Computed values

SrIrCoSi₂(100) (I-4m2, #119), 6.0 Å thick layer by PBEsol => surface energy 1.72 J/m2
Hf₆Fe₅Co(001) (Immm, #71), 13.2 Å thick layer by MACE-MPA-0 (machine-learned potential) => surface energy 1.93 J/m2
AgIn₄(001) (I4/m, #87), 9.8 Å thick layer by PET-OMat-S (machine-learned potential) (remark: doubtful: the cells may differ in a second way, such as a distortion that only some of them made, so their differences needn't come from the stated change) => surface energy 0.25 J/m2
FePt₄Zn(101) (P4/mmm, #123), 10.6 Å thick layer by HSE06 (remark: doubtful: it includes the strain energy of another functional's geometry) => surface energy 1.78 J/m2
Ba₂IrPdIn₄(010) (Amm2, #38), 6.8 Å thick layer by LDA (remark: doubtful: it includes the strain energy of another functional's geometry) => surface energy 1.05 J/m2
W3Ag (Immm), (010) surface, 6.6 Å film by PBEsol => surface energy 2.82 J/m2
L12 PtNi₃(311), 4.3 Å thick layer by HSE06 (remark: doubtful: it includes the strain energy of another functional's geometry) => surface energy 1.67 J/m2
Sc₃CuZn₃Si₂(10-10) (P-62m, #189), 16.6 Å thick layer by r2SCAN => surface energy 1.73 J/m2
Ni₃Ge₂(0001) (R-3m, #166), 12.2 Å thick layer by HSE06 (remark: doubtful: it includes the strain energy of another functional's geometry) => surface energy 1.46 J/m2
TiMoAl₂(010) (Imm2, #44), 8.4 Å thick layer by PET-OMat-S (machine-learned potential) => surface energy 1.82 J/m2
Zr₂PtGe₂(100) (P4/mbm, #127), 9.8 Å thick layer by r2SCAN => surface energy 1.65 J/m2
CaInAs(110) (P4/nmm, #129), 11.7 Å thick layer by WC (remark: doubtful: it includes the strain energy of another functional's geometry) => surface energy 0.45 J/m2
V₆WO₁₂(10-11) (R-3, #148), 11.2 Å thick layer by r2SCAN => surface energy 1.27 J/m2
NiCu (C2/m), (001) surface, 12.7 Å film by r2SCAN (remark: doubtful: it includes the strain energy of another functional's geometry) => surface energy 2.03 J/m2
NbMo2Al8 (C2/m), (100) surface, 9.1 Å film by SevenNet-0 (machine-learned potential) => surface energy 1.49 J/m2
GaAl₂Sb₃(010) (Cc, #9), 13.0 Å thick layer by HISS+SOC (remark: doubtful: it includes the strain energy of another functional's geometry) => surface energy 0.64 J/m2
Zr₄NiBi₂(101) (I4/mcm, #140), 6.9 Å thick layer by PBEsol => surface energy 1.56 J/m2
Ca₂V₂O₇(110) (C2/m, #12), 16.7 Å thick layer by r2SCAN+D3(BJ)-ATM => surface energy 0.71 J/m2
Ta4Ir (I4/m), (100) surface, 10.7 Å film by optB86b-vdW (remark: doubtful: it includes the strain energy of another functional's geometry) => surface energy 3.05 J/m2
CaSb(10-10) (P6₃/mmc, #194), 4.1 Å thick layer by MS-PBEl (remark: doubtful: the cells may differ in a second way, such as a distortion that only some of them made, so their differences needn't come from the stated change) => surface energy 0.51 J/m2
In₂Ga₃AsSb₄(11-20) (R3m, #160), 8.8 Å thick layer by PBEsol => surface energy 0.49 J/m2
Au₅Cu(010) (Amm2, #38), 7.1 Å thick layer by EAM (force field) => surface energy 1.20 J/m2
ordered AlP₀.₈Sb₀.₂(010) (Cm, #8), 4.0 Å thick layer by r2SCAN+SOC (remark: doubtful: it includes the strain energy of another functional's geometry) => surface energy 0.71 J/m2
ScPd₄Au₅(001) (P-1, #2), 6.1 Å thick layer by HSE06 (remark: doubtful: it includes the strain energy of another functional's geometry) => surface energy 1.21 J/m2